Calculated properties

We ran transition-state theory on optB88-vdW//r²SCAN+rVV10 on H2 adsorbed on β-Si3N4(0001) with 6.0 OH and 6.0 NH per nm², carrying the product of O-H* + MoO2Br2 → O-MoO2Br* + HBr (lateral cell area: 1.50 nm²) (remark: not checked against measurements; the reference surface relaxed to a lower form; the slab has a lower form) and found that its log10 of the rate constant of molecular desorption in s⁻¹ (350 °C) is 13.1 and its log10 of the rate constant of molecular desorption in s⁻¹ (450 °C) is 13.1.
We ran optB88-vdW//r²SCAN+rVV10 on an inhibitor layer of C6H6 (bound by C6H6 → C6H5* + ½ H2) on pristine W(110) (lateral cell area: 1.48 nm²) (remark: r2SCAN+rVV10 missed its lab check on layers' densities and losses) and found that its reaction energy per added molecule (from 0 to 0.7 per nm²) is -1.59 eV, its reaction energy per added molecule (from 0.7 to 1.3 per nm²) is -1.60 eV, its reaction energy per added molecule (from 1.3 to 2 per nm²) is -1.66 eV, its reaction energy per added molecule (from 2 to 2.7 per nm²) is -0.35 eV and its reaction energy per added molecule (from 2.7 to 3.4 per nm²) is 0.35 eV.
We ran RPBE//r²SCAN+rVV10 on the reaction Co* + CH3CN(g) → Co(CH3CN)* at a top Co atom (originally bonded to 5 Cl) on CoCl$_2$(10$\bar{1}$4) surface (lateral cell area of 1.49 nm²) (remark: not checked against measurements) and found that its reaction energy of the ligand's uptake is -0.27 eV.
We ran optB88-vdW//rev-vdW-DF2 on the reaction Mo(N(CH3)2)* + H* → Mo* + HN(CH3)2* on Si-terminated Mo5Si3(110) (remark: the same calculation in rev-vdW-DF2 missed its lab check; only an estimate, as no saddle converged) and found that its activation barrier from the separately adsorbed reactants is 1.67 eV.
When the reaction O(surface) + 2 HF(g) → 2 F(surface) + H2O(g) on amorphous HfO$_2$ with 5.0 oxygen atoms per nm² of its clean surface exchanged for fluorine at 2 F per O (lateral cell area of 1.20 nm²) is calculated with r²SCAN+rVV10 (remark: not checked against measurements; a rebuilt layer, which a real surface needn't reach; one patch of a glass that a learned potential made), the mean reaction energy (from zero up to this coverage) is -2.17 eV and the mean reaction energy (from 2.5 per nm² up to this coverage) is -1.86 eV.
When the reaction H(g) → H(surface) on pristine a-InGaZnO$_4$ after adsorption of 12.0 H/nm² (lateral cell area of 1.16 nm²) is calculated with RPBE//r²SCAN+rVV10 (remark: not checked against measurements; a rebuilt layer, which a real surface needn't reach; one patch of a glass that a learned potential made), the mean reaction energy (from zero up to this coverage) is -2.58 eV.
When the dissociation of gaseous MgI into Mg and I atoms is calculated with ωB97M-V//ωB97X-D3(BJ) (remark: not checked against measurements), the bond dissociation energy at 0 K is 1.68 eV.
When Al$_{\mathrm{Hf}}$ in ordered Hf$_{0.5}$Zr$_{0.5}$O$_2$ (space group Pc) (polar o-phase, (001) planes stacked Hf/Zr/Hf/Zr, q = 0, spin state S = 1/2, local symmetry ~C1) is calculated with DD-PBE0 on HSE06 geometries (remark: a lower, rearranged state exists), the net spin on all the Al atoms is -0.01 electrons, the net spin on all the Hf atoms is -0.01 electrons, the net spin on all the O atoms is 1.03 electrons and the net spin on all the Zr atoms is -0.01 electrons.
We ran r²SCAN+rVV10//rev-vdW-DF2 on NH2 adsorbed on Ru(0001) precovered with 1.3 dmpd per nm² (1.59 nm² cell, dmpd: 2,4-dimethylpentadienyl) (remark: the same calculation in rev-vdW-DF2 missed its lab check on clean surfaces; the clean surface's cell may differ in width) and found that its change in adsorption energy from the clean surface (positive if weaker) is 0.12 eV.
We ran r²SCAN ΔSCF on Zr on Si's site next to a vacancy of Si in α-quartz SiO2 (space group P3221) (charge 0, atom: Zr with 6 O at 1.91 to 2.79 Å, part of the defect) (remark: such values missed their lab check, which had only other elements) and found that its core-level Zr 3d binding-energy shift (relative to Zr on Si's site at charge 0) is 0.45 eV, its initial-state part of the Zr 3d shift (relative to Zr on Si's site at charge 0) is 0.65 eV and its final-state (screening) part of the Zr 3d shift (relative to Zr on Si's site at charge 0) is -0.20 eV.
We ran transition-state theory on ωB97M-V//r²SCAN+rVV10 with a CCSD(T) cluster correction on the reaction SiH4(g) + H* → SiH3* + H2(g) (exchange with a surface group; the molecule's Si atom gives one of its own H atoms to the leaving group, and takes the surface's) at a surface Si atom on Si(110):H (1.25 nm² slab cell) (remark: not checked against measurements) and found that its log10 of the rate of crossing the barrier in s⁻¹ (from the gas at 1 Torr, per free site, 400 °C) is -12.2, its log10 of the rate of crossing the barrier in s⁻¹ (from the gas at 1 Torr, per free site, 600 °C) is -8.0, its log10 of the rate of crossing the barrier in s⁻¹ (from the gas at 1 Torr, per free site, 800 °C) is -5.3 and its log10 of the rate of crossing the barrier in s⁻¹ (from the gas at 1 Torr, per free site, 1000 °C) is -3.5.
We ran ωB97M-V//ωB97X-D3(BJ) on gaseous TaI (name: tantalum monoiodide) (remark: a ground state's spin is unsure) and found that its electronic energy of the triplet relative to the quintet is -0.12 eV.